Computed values

Al2PtRh (No. 123), neutral antisite Al on the Pt sublattice, -2.25% biaxial strain in the (001) plane, 32-atom supercell by GGA-PBEsol -> density of states within about 0.4 eV of the Fermi level 0.424 states/eV per atom
B4N3P (No. 166) by PET-MAD-S 1.6+D3(BJ) (machine-learned potential) -> formation energy -0.84 eV/atom
manganese arsenide (No. 62), (100) surface plane, 10.8-Å-thick slab by GGA-PBE -> work function 4.77 eV
rhombohedral GeSe (R3m), (11-20) surface, 11.7 Å film by GGA-PBEsol -> mean distance to the nearest neighbour 2.580 Å, distance between the film's outermost nuclei 9.822 Å, shortest distance between two atoms 2.521 Å
ordered Hg0.5Zn0.5Se0.5Te0.5 (No. 156) by DFT-LDA (remark: without LO-TO splitting) -> highest zone-center phonon 189 cm-1
Hg2Th, (11-20) slab, ca. 7 Å thick, outermost mercury exchanged for zinc by GGA-PBEsol -> work function 3.69 eV
AgLaO2 (No. 166), (11-20) surface plane, 5.8-Å-thick slab by GGA-PBE -> electron affinity 1.80 eV
NbTa2HfC4 (No. 65), neutral Hf vacancy, 32-atom cell, chemical potentials of the pure elements by r2SCAN+rVV10 (remark: doubtful: it includes the strain energy of another functional's geometry) -> formation energy 5.73 eV